Computed values

Task: estimate the PBE result for ordered ZnSe$_{0.5}$Te$_{0.5}$ [R3m, rhombohedral] ((0001) plane strained biaxially by -3%, remaining dimensions unchanged) (remark: without LO-TO splitting).
Answer: ω$_{max}$(Γ) 216 cm^-1

Task: estimate the SevenNet-l3i5 (machine-learned potential) result for Ta$_2$NbVO$_{10}$ [Pm, monoclinic] (under uniaxial strain of +1.5% in the [001] direction).
Answer: atomic volume 14 Å^3/atom

Q: What does PBE give for Zr2Nb2MoC5 [R-3m] (+3% biaxial strain in the (11-20) plane, other dimensions held)?
A: The calculated band-gap energy is 0.0 eV.

Q: What does GFN1-xTB (tight binding) give for Co$_2$Ni$_3$Si$_{10}$ [R$\bar{3}$m, rhombohedral] ((0001) biaxial strain, ε = +1.6%)?
A: The atomic volume is 15 Å^3/atom.

Q: What does PBEsol give for TiWCo3Al3 [P-4m2]?
A: The N(E) within ~0.2 eV of E$_F$ is 1.005 states/eV per atom, the spin polarization P close to the Fermi level is -23.39 % and the largest on-site spin moment is 0.782 Bohr magnetons.

Q: What does PBE give for YRe2SiC [Cmcm] (+2% biaxial strain in the (001) plane) (remark: doubtful)?
A: The strain-induced change in total energy is 10.69 meV/atom.

Q: What does MACE-MPA-0+D3(BJ) (machine-learned potential) give for ordered Sn$_{0.5}$Si$_{0.5}$O$_2$ [Ima2, orthorhombic] (remark: without LO-TO splitting)?
A: The ω$_{max}$(Γ) is 1058 cm^-1.

Q: What does MS2 give for Li$_3$Ge$_2$ [P4/mbm, tetragonal] (remark: doubtful)?
A: The N(E) within ~0.2 eV of E$_F$ is 0.281 states/eV per atom.